r2SCAN with HSE06 band edges gives a lanthanum-on-barium substitution (LaBa) in NbGaBa₂O₆ [Fm3̄m] (remark: further charges may be stable) a transition level below conduction band (+1/0) of 0.63 eV.
r2SCAN+SOC predicts that GaNiCo₂Sc₄ [R3̄m] has a magnetic anisotropy constant of 0.029 MJ/m³ and a magnetic anisotropy energy of 0.0080 meV per magnetic atom.
HSE06 hybrid DFT gives an oxygen-on-phosphorus substitution (OP) in alpha-FeP₄ (site multiplicity 4, Wyckoff letter e, coordinates 0.35 0.11 0.15) a transition level above valence band (+1/0) of 1.13 eV, a transition level below conduction band (+1/0) of 0.91 eV, a transition level above valence band (0/-1) of 1.44 eV and a transition level below conduction band (0/-1) of 0.60 eV.
r2SCAN meta-GGA gives In₂IrBa₈ [C2/m] a field gradient Vzz (Ir) of -18.7 ×10²¹ V/m², a field gradient's asymmetry (Ir) of 0.36, a quadrupole coupling size (Ir) of 370 MHz, a highest NQR line (Ir) of 189 MHz and a field gradient Vzz (In) of 4.69 ×10²¹ V/m².